Computed values

With RPBE//rev-vdW-DF2, we obtain for the reaction SiCl4* → SiCl3* + Cl* on Mo(111) (remark: it probably has a faster way to split; no saddle, as the path falls straight to the products; a reactant or product has no intact minimum; further bonds break past the saddle) an energy of the proposed path's top relative to the gas-phase reactant of -1.43 eV. Calculations on O3(ad) → O2(ad) + O(ad) on Cp/Ru(0001) (Cp precoverage 1.9 × 10¹⁴ cm⁻²) (A = 1.59 nm²) with rev-vdW-DF2 (remark: this method missed its lab check on clean surfaces' barriers; no saddle, as the path falls straight to the products; a reactant or product has no intact minimum) yield an energy of the proposed path's top relative to the gas-phase reactant of -3.76 eV.